Computed values

crystal  space group  theory  average volume per atom [Å³/atom]
CsZnNpTe3  Cmcm  r2SCAN+rVV10  37.0
NbCoNi$_{2}$ intermetallic  Amm2  r2SCAN  12.0
CsK2GaBi2  Ibam  r2SCAN+rVV10  42.0
yttrium magnesium ruthenium carbide (Y$_{2}$MgRuC)  P4/mmm  r2SCAN  19.9
SmPaGe2O8  #119  r2SCAN  13.5
YCoRuGa2  I-4m2  r2SCAN  17.0
cesium potassium manganese arsenide (Cs$_{2}$KMnAs$_{2}$)  Ibam  r2SCAN+rVV10  34.1
calcium manganese zirconium oxide (Ca$_{2}$MnZrO$_{6}$)  P2$_{1}$/c  r2SCAN+U  11.6